formula; functional; shortest Mo(adsorbate)–Mo(surface) bond length [angstrom]; shortest F–Mo bond length between adsorbate and surface [angstrom]; shortest P–Mo bond length between adsorbate and surface [angstrom]; Mo–F bond distance in the adsorbate [angstrom]; Mo–P bond distance in the adsorbate [angstrom]; F–P bond distance in the adsorbate [angstrom]
Mo(PF)F adsorbed on Mo(110); rev-vdW-DF2; 2.40; 2.24; 2.42; 2.03; 2.48; 1.64